Calculated properties

With r2SCAN meta-GGA, we obtain for InAl(BO3)2 in C2 a calculated band gap of 3.13 eV.